Q: What does LDA give for Mg4PtCu [I422] (remark: without LO-TO splitting)?
A: The highest Γ-point phonon frequency is 303 cm^-1.

Q: What does LDA give for hexagonal Rb2NaP [P6_3/mmc] (ε_biax = -1.5% in the (0001) plane) (remark: without LO-TO splitting)?
A: The highest Γ-point phonon frequency is 196 cm^-1.